DFT results

At the DFT (r2SCAN) level, a neutral vacancy on the Ca sublattice in Ca$_2$MgAg$_3$ [P2$_1$/m, no. 11] shows a ΔM$_{tot}$ per vacancy of 0.00 μB.

According to DFT (r2SCAN), a neutral O vacancy in Y4Al2O9 [P21/c] has a ΔM$_{tot}$ per vacancy of 0.00 μB.

At the DFT (r2SCAN) level, a neutral vacancy on the O sublattice in InWO$_4$ [P$\bar{1}$, no. 2] shows a ΔM$_{tot}$ per vacancy of 0.00 μB.

According to r2SCAN+U, a neutral vacancy on the Mn sublattice in CaLaMnNbO$_6$ [Pc, no. 7] has a ΔM$_{tot}$ per vacancy of 3 μB.

According to r2SCANh, a neutral vacancy on the O sublattice in MgFeCrO$_4$ [P4$_1$22, no. 91] has a ΔM$_{tot}$ per vacancy of -2 μB.

At the DFT (r2SCAN) level, a neutral vacancy on the Ni sublattice in NiTeO$_4$ [P2$_1$/c, no. 14] shows a ΔM$_{tot}$ per vacancy of 3.59 μB.

At the r2SCAN+rVV10 level, a neutral vacancy on the Cd sublattice in Cd$_2$Si$_2$AsP$_3$ [C2, no. 5] (remark: unsure) shows a ΔM$_{tot}$ per vacancy of 0.00 μB.

At the DFT (r2SCAN) level, a neutral vacancy on the O sublattice in double perovskite La$_2$MgIrO$_6$ shows a ΔM$_{tot}$ per vacancy of 0.00 μB.

At the DFT (r2SCAN) level, a neutral vacancy on the As sublattice in RhAsS [P2$_1$3, no. 198] shows a ΔM$_{tot}$ per vacancy of 0.96 μB.

According to DFT (r2SCAN), a neutral vacancy on the N sublattice in CaHfN$_2$ [R$\bar{3}$m, no. 166] has a ΔM$_{tot}$ per vacancy of 0.00 μB.

At the DFT (r2SCAN) level, a neutral Fe vacancy in L12 Fe3Ga [Pm-3m] shows a ΔM$_{tot}$ per vacancy of -1.62 μB.

According to DFT (r2SCAN), a neutral Sc vacancy in Sc2AgAl [P4/mmm] has a ΔM$_{tot}$ per vacancy of 0.00 μB.

At the DFT (r2SCAN) level, a neutral Cd vacancy in Cd5OS4 [I-4] shows a ΔM$_{tot}$ per vacancy of 0.00 μB.

According to hybrid DFT (HSE06), a neutral vacancy on the O sublattice in La$_3$YO$_6$ [Ia$\bar{3}$, no. 206] has a ΔM$_{tot}$ per vacancy of 0.00 μB.

According to DFT (r2SCAN), a neutral vacancy on the O sublattice in La$_3$CO$_2$ [Immm, no. 71] has a ΔM$_{tot}$ per vacancy of 0.00 μB.

According to DFT (r2SCAN), a neutral N vacancy in Hf5Al3N [P63/mcm] has a ΔM$_{tot}$ per vacancy of 0.00 μB.

At the r2SCAN+rVV10 level, a neutral vacancy on the S sublattice in monoclinic silver antimony disulfide [C2/c, no. 15] shows a ΔM$_{tot}$ per vacancy of 0.00 μB.

At the DFT (r2SCAN) level, a neutral vacancy on the Pt sublattice in Sr$_3$PtZn$_2$ [Pnma, no. 62] shows a ΔM$_{tot}$ per vacancy of 0.17 μB.

According to r2SCAN+rVV10, a neutral Hg vacancy in Hg3BeSe4 [I-42m] has a ΔM$_{tot}$ per vacancy of 0.00 μB.

According to DFT (r2SCAN), a neutral vacancy on the Pd sublattice in GdPdIn [Pnma, no. 62] has a ΔM$_{tot}$ per vacancy of 0.10 μB.

At the DFT (r2SCAN) level, a neutral vacancy on the Pt sublattice in LaPt$_2$Si$_2$ [P4/nmm, no. 129] shows a ΔM$_{tot}$ per vacancy of 0.00 μB.

According to DFT (r2SCAN), a neutral vacancy on the O sublattice in ZnNi$_2$WO$_6$ [R3, no. 146] has a ΔM$_{tot}$ per vacancy of 0.00 μB.

According to DFT (r2SCAN), a neutral N vacancy in Zr4AlN2 [Cmcm] has a ΔM$_{tot}$ per vacancy of 0.00 μB.

According to DFT (r2SCAN), a neutral vacancy on the O sublattice in Ni$_2$GaSbO$_6$ [R3, no. 146] has a ΔM$_{tot}$ per vacancy of 0.00 μB.

According to r2SCAN+U, a neutral vacancy on the O sublattice in lithium nickel borate [P$\bar{6}$, no. 174] has a ΔM$_{tot}$ per vacancy of 0.00 μB.

According to DFT (r2SCAN), a neutral vacancy on the N sublattice in ZnZr$_6$N$_3$ [P2$_1$/m, no. 11] has a ΔM$_{tot}$ per vacancy of 0.00 μB.

At the DFT (r2SCAN) level, a neutral vacancy on the N sublattice in La$_3$Co$_4$B$_4$N$_3$ [I4/mmm, no. 139] shows a ΔM$_{tot}$ per vacancy of 0.00 μB.

At the DFT (r2SCAN) level, a neutral O vacancy in V2O(PO4) [I41/amd] shows a ΔM$_{tot}$ per vacancy of 0.00 μB.

At the DFT (r2SCAN) level, a neutral vacancy on the O sublattice in black dioptase (copper(II) metasilicate) shows a ΔM$_{tot}$ per vacancy of 0.00 μB.

According to r2SCAN+rVV10, a neutral Au vacancy in NdAuSb2 [P4/nmm] (remark: 4f moments left out) has a ΔM$_{tot}$ per vacancy of 0.00 μB.

At the r2SCAN+rVV10 level, a neutral vacancy on the Ag sublattice in AgCdAlTe$_3$ [P$\bar{4}$, no. 81] shows a ΔM$_{tot}$ per vacancy of 0.00 μB.

At the DFT (r2SCAN) level, a neutral N vacancy in Ti3ON3 [I-43m] shows a ΔM$_{tot}$ per vacancy of 0.00 μB.